First-principles data

compound & system & functional & remark & P$_{s}$ = ΔP/2 along the c axis [μC/cm2] & mean displacement of the anion sublattice relative to the cation sublattice [angstrom] & effective charge of an anion over its travel [e] \\
\hline
cation-deficient wurtzite ZnO with 6.25% of cation sites vacant to compensate Y on 12.5% of cation sites & zero pressure, single Zn$_{39}$Y$_{6}$O$_{48}$ SQS realization, uniform (no nucleation or domain walls) switching through the layered hexagonal structure & r2SCAN+rVV10 & includes an atom's hop to another site & 87.7 & 1.307 & -2.00 \\